DFT results

Within DFT-PBE, Bi3SbPO4Cl (Cm, No. 8) (biaxially strained by +2.4% in the (001) plane, cell otherwise fixed) is found to have a strain-induced change in total energy of 6.959 meV/atom and an average in-plane stress (tensile positive) of 2.537 GPa.

Ge3Sn (P-4m2, No. 115) (+2.4% strain applied along the [110] axis) was studied in PET-OMAD-S (machine-learned potential), where its strain-induced change in total energy equals 2.593 meV/atom and its axial stress under uniaxial loading (tensile positive) equals 1.409 GPa.

Within PBE+D3(BJ), 1T-HfSe2 (sheared by +0.75% between the [11-20] and [0001] axes) is found to have a strain-induced change in total energy of 0.059 meV/atom and a τ_shear of 0.110 GPa.

Within PET-OMat-S (machine-learned potential), ZrO2 (P42/nmc) (+2.25% shear strain between [110] and [001]) is found to have a strain-induced change in total energy of 0.347 meV/atom and a τ_shear of 0.419 GPa.

Within DFT-PBEsol, Zn8S5Se3 (P3m1, No. 156) ((0001) in-plane biaxial strain of +2%) is found to have a strain-induced change in total energy of 6.773 meV/atom and an average in-plane stress (tensile positive) of 2.758 GPa.

Al4PAs2Sb (Pmm2) (+3% biaxial strain in the (001) plane, other dimensions held) was studied in GFN1-xTB (tight binding), where its strain-induced change in total energy equals 16.30 meV/atom and its average in-plane stress (tensile positive) equals 3.656 GPa.

Within DFT-PBEsol, GeSi7 (Pm, No. 6) (-1.2% strain applied along the [001] axis) is found to have a strain-induced change in total energy of 1.487 meV/atom and an axial stress under uniaxial loading (tensile positive) of -1.917 GPa.

KAsO2 (Pbcm, No. 57) ((100) in-plane biaxial strain of -1%) was studied in MACE-MPA-0 (machine-learned potential), where its strain-induced change in total energy equals 1.011 meV/atom and its average in-plane stress (tensile positive) equals -0.846 GPa.

SnGeS3Se (P1, No. 1) ((001) in-plane biaxial strain of +1.5%) was studied in DFT-PBEsol, where its strain-induced change in total energy equals 0.212 meV/atom and its average in-plane stress (tensile positive) equals 0.112 GPa.

Mg3ZnO4 (Pm-3m, No. 221) (ε = +2.4% along [111], all other strain components zero) was studied in DFT-PBEsol, where its strain-induced change in total energy equals 5.329 meV/atom and its axial stress under uniaxial loading (tensile positive) equals 7.877 GPa.

CaSrTi2O6 (Amm2, No. 38) ((001) in-plane biaxial strain of -2%) was studied in rigid-ion Morse (force field) (remark: doubtful), where its strain-induced change in total energy equals 11.01 meV/atom and its average in-plane stress (tensile positive) equals -7.761 GPa.

Within MACE-MPA-0 (machine-learned potential), La2ScAlO6 (C2/m) (-1.5% biaxial strain in the (100) plane) is found to have a strain-induced change in total energy of 6.121 meV/atom and an average in-plane stress (tensile positive) of -5.434 GPa.